DFT results

compound  symmetry  system  functional  volume [Å³ per atom]
MoTi$_2$N$_3$  #71  at 12 GPa  LDA  9
Cu2V2Se3S3  Pm  +1.5% uniaxial strain along [001]  r²SCAN+D3(BJ)  18
Pd2AuTl  P4/mmm  -  r²SCAN  17
Mg6Pd4ZnCdSi4  Cm  -  GGA-PBEsol  17